Computed values

| formula | space group | method | conduction-band effective mass [m₀] |
|---|---|---|---|
| Tl2MgHfSe4 | C2/c | r2SCAN+rVV10 | 0.82 |
| monoclinic AlSiS3 | #12 | r2SCAN+rVV10 | 0.70 |
| tetragonal cesium silver antimony iodide | #87 | r2SCAN+rVV10 | 0.27 |
| monoclinic NbS2Cl2 | #8 | r2SCAN+rVV10 | 0.81 |
| rhombohedral CaMg3Te4 (calcium magnesium telluride) | #166 | r2SCAN+rVV10 | 0.75 |
| MgIn2S4 | I-4 | r²SCAN | 0.28 |
| triclinic Si10O19 | #1 | r²SCAN | 0.85 |
| monoclinic Sr2CdZn3P4 (strontium cadmium zinc phosphide) | #6 | r²SCAN | 0.29 |